Simulation summary

IrPd8 (space group I4/mmm, tetragonal) by SevenNet-0 (machine-learned potential) (remark: without LO-TO splitting) → top zone-centre optical mode 163 1/cm
HgCdS2 (space group R3m, rhombohedral) by PET-OMAD-S (machine-learned potential) (remark: without LO-TO splitting) → top zone-centre optical mode 290 1/cm
CaSnC2O6 (space group R-3, rhombohedral) by PBEsol (remark: without LO-TO splitting) → top zone-centre optical mode 1410 1/cm
Cd2Ga2Sn3 (space group P-1, triclinic) by r2SCAN (remark: without LO-TO splitting) → top zone-centre optical mode 134 1/cm
Sr2ZrPbO6 (space group I4/m, tetragonal) by PBEsol (remark: without LO-TO splitting) → top zone-centre optical mode 732 1/cm
WCu7 (space group Fm-3m, cubic) by PBEsol (remark: without LO-TO splitting) → top zone-centre optical mode 257 1/cm
ZnCuSn2O6 (space group R3) by MACE-MPA-0 (machine-learned potential) (remark: without LO-TO splitting) → top zone-centre optical mode 627 1/cm
FeCSi (space group C2/m, monoclinic) by MACE-MPA-0 (machine-learned potential) (remark: not the ground state; doubtful: it relaxed to a cell whose proportions differ from the given one's by over 8%; without LO-TO splitting) → top zone-centre optical mode 587 1/cm
NbNi7 (space group P-6m2, hexagonal) by r2SCAN (remark: without LO-TO splitting) → top zone-centre optical mode 287 1/cm
YSc2Ga2N5 (space group I4/mmm, tetragonal) by PBEsol (remark: without LO-TO splitting) → top zone-centre optical mode 687 1/cm
Mg2CdZnO4 (space group P3m1), -1.2% biaxial strain in the (0001) plane by PBEsol (remark: without LO-TO splitting) → top zone-centre optical mode 624 1/cm
Pb4Zn2Se3Te3 (space group C2/m, monoclinic) by SevenNet-0 (machine-learned potential) (remark: without LO-TO splitting) → top zone-centre optical mode 140 1/cm